Computed values

formula; space group; case; functional; remark; substitution energy [eV]
Cs2 Te3; Immm; Sb(Te) (4-fold site), 1 of 21 replaced; r2SCAN+rVV10; -; 0.49
K2 Nb1 O6 Sn1; Fm-3m; Bi(Nb), 1 of 4 replaced; optB86b-vdW; doubtful: it includes the strain energy of another functional's geometry; 7.46